{"compound": "Ir2Si on Si(001), with segregated N", "method": "DFT (r2SCAN)", "interface energy [J/m²]": -0.13}
{"compound": "EuSi2 on Si(110), with interfacial B", "method": "DFT (r2SCAN)", "interface energy [J/m²]": 1.17}
{"compound": "TiN on O-terminated diamond(001)", "method": "DFT (r2SCAN)", "interface energy [J/m²]": -4.27}
{"compound": "Pd2Ge on ZnO(000-1)", "method": "DFT (r2SCAN)", "interface energy [J/m²]": 1.41}
{"compound": "α-FeSi2 on Si(001), with segregated In", "method": "DFT (r2SCAN)", "interface energy [J/m²]": 1.24}
{"compound": "ZrGa2 on ZnTe(110)", "method": "DFT (r2SCAN)", "interface energy [J/m²]": 0.86}
{"compound": "Rh on CdZnTe2(001)", "method": "DFT (r2SCAN)", "interface energy [J/m²]": 0.77}
{"compound": "Pt2Si on Ge(111)", "method": "DFT (r2SCAN)", "interface energy [J/m²]": -0.11}
{"compound": "Pt3Pb on InAlAs2(001)", "method": "DFT (r2SCAN)", "interface energy [J/m²]": -0.26}
{"compound": "Y3Si5 on Si(111), with interfacial Be", "method": "DFT (r2SCAN)", "interface energy [J/m²]": 0.17}
{"compound": "TaSi2 on CdZnTe2(001)", "method": "DFT (r2SCAN)", "interface energy [J/m²]": 1.55}
{"compound": "TiNi on SiGe(110)", "method": "DFT (r2SCAN)", "interface energy [J/m²]": -0.16}